First-principles data

Formula & Space group & System & Functional & Result \\
\hline
chalcopyrite-type CuPN$_{2}$ & - & under biaxial strain of -0.8% in the (100) plane & PET-OMat-S (machine-learned potential) & strain energy E$_{s}$ 1.206 meV atom⁻¹; average in-plane stress (tensile positive) -2.477 GPa \\
6R-TaS$_{2}$ & - & - & r2SCAN+D3(BJ) & average DOS within approximately ±0.2 eV of the Fermi level 0.563 states/eV per atom \\
Ti$_{2}$WAl$_{2}$ & P4/mbm & - & PET-MAD-S 1.6 (machine-learned potential) & Hill-averaged shear modulus G$_{H}$ 78.30 GPa; polycrystalline Young's modulus (Hill) 198.9 GPa; elastic stiffness coefficient c$_{11}$ 234.9 GPa; elastic stiffness coefficient c$_{12}$ 120.0 GPa; elastic stiffness coefficient c$_{13}$ 114.9 GPa; elastic stiffness coefficient c$_{33}$ 158.4 GPa \\
CsLiGeF$_{6}$ & P312 & - & r²SCAN & heat of formation -2.98 eV per atom \\